Calculated properties

orthorhombic NbZrHf2O8 in #25 was studied in PBE (remark: doubtful), where its DOS near EF (about ±0.4 eV) equals 0.256 states/eV per atom.

Within r2SCAN, Fe4As2O9 in P21/c is found to have a maximum site-projected spin moment of 4.090 μ_B.

A sheet of Pt4SeS7 (+2% biaxial strain in its plane) was studied in GLLB-SC, where its mh* (harmonic average over directions) equals 1.534 m₀.

hexagonal ScInAsI in #187 (at 1 GPa) was studied in rev-vdW-DF2, where its lattice parameter a equals 3.962 Å, its cell length c equals 17.73 Å, its crystallographic density Dx equals 4.984 g/cc, its average nearest-neighbor distance ⟨dNN⟩ equals 2.751 Å, its minimum first-shell coordination distance d_min of I equals 3.035 Å and its longest I–neighbour distance in the first coordination sphere equals 3.035 Å.